Calculated properties

compound; space group; measured; theory; modulus of rigidity [GPa]; Young's modulus (Y) [GPa]; Poisson ratio; ρ [g/cc]; hydrostatic bulk modulus [GPa]; universal anisotropy factor AU
monoclinic vanadium sesquisulfide; P21/c, monoclinic; V2S3 (phase not stated): density 4.72 g/cm³ (294 K); r2SCAN; 51.5; 124; 0.20; 3.82; 69.6; 0.14
cubic La4Ir6O19; I23, cubic; -; r2SCAN; 63.2; 164; 0.30; 8.98; 137; 0.55
cubic HfTaMoIr; F-43m, cubic; -; r2SCAN; 117; 302; 0.29; 16; 238; 0.31
orthorhombic Sc5HfNi6; Immm, orthorhombic; -; r2SCAN; 49.6; 131; 0.32; 6.68; 122; 0.00
orthorhombic Pt3Si2; Cmcm, orthorhombic; -; r2SCAN; 65.7; 179; 0.36; 14.2; 211; 0.41
B-type thulium disilicate; -; Tm2Si2O7 (type C (monoclinic), C2/m): density 5.82 g/cm³ (powder, 293 K, pycnometer); r2SCAN; 58.8; 155; 0.31; 6.63; 132; 1.4
tetragonal K3Mn2Cl7; I4/mmm, tetragonal; density 2.45 g/cm³ (K3Mn2Cl7 type, tetragonal, pycnometry); r2SCAN+U+rVV10; 13.4; 35.0; 0.30; 2.50; 29.4; 0.58
tetragonal Pd7AsP2; I4/mmm, tetragonal; -; r2SCAN; 27.9; 79.2; 0.42; 9.61; 164; 6.2
orthorhombic titanium(III) fluoride; Cmmm, orthorhombic; TiF3 (hexagonal, R-3c): density 2.98 g/cm³ (298 K); r2SCAN+U; 40.7; 108; 0.33; 2.83; 106; 7.4
tetragonal YZrGe; P4/nmm, tetragonal; -; r2SCAN; 48.4; 122; 0.27; 6.03; 86.9; 0.30
orthorhombic AuInS2; Pccm, orthorhombic; -; r2SCAN+rVV10; 15.9; 40.6; 0.27; 6.56; 24.4; 2.6
monoclinic AuGe2; C2/c, monoclinic; -; r2SCAN; 16.0; 44.5; 0.39; 8.44; 58.4; 3.1
orthorhombic HfCuGe; Pnma, orthorhombic; -; r2SCAN; 77.6; 199; 0.28; 11.1; 153; 0.29
Ba4Pd3; I-43d; -; r2SCAN; 11.4; 29.9; 0.31; 6.10; 26.8; 0.60
monoclinic Cu2HfTe3; C2/m, monoclinic; -; r2SCAN; 26.1; 65.9; 0.26; 7.60; 44.7; 0.37
orthorhombic GaTeF; Pnnm, orthorhombic; -; r2SCAN+rVV10; 16.6; 41.6; 0.25; 5.23; 25.8; 1.1